Calculated properties

N12 run on Ti2CO in R3m, no. 160 finished: formation enthalpy = -1.73 eV atom⁻¹
r2SCAN run on Zr3GeSn2 in P3m1 finished: formation enthalpy = -0.16 eV atom⁻¹
PET-OMat-S (machine-learned potential) run on Fe3VTa2 in R-3m, no. 166 finished: formation enthalpy = -0.23 eV atom⁻¹
r2SCAN run on coesite (SiO2) in C2/c, +1% biaxial strain in the (010) plane, other dimensions held finished: static k value = 5.0 [experimental value: unstrained SiO2 (amorphous, silica glass): static permittivity 3.8 (298 K)]
PBEsol run on AlGa2InP4 in Cm, no. 8 (remark: without LO-TO splitting) finished: highest Γ-point phonon frequency = 428 cm^-1
MACE-MPA-0 (machine-learned potential) run on Cu3Ba2S5 in Cmmm, no. 65 finished: incompressibility = 49 GPa
vdW-DF-cx run on NiTi2La in P4/mmm, no. 123, in the LaSc2Ni lattice finished: electronic DOS in a window of about ±0.2 eV centered on the Fermi energy = 2.036 states/eV per atom, ⟨vF⟩ = 1.758 10⁵ m/s
SCAN run on GaTiLaGe2 in I-4m2, no. 119 (remark: doubtful: the average over energy may be far from the value at the Fermi level itself, and can even change the other way) finished: electronic DOS in a window of about ±0.2 eV centered on the Fermi energy = 0.692 states/eV per atom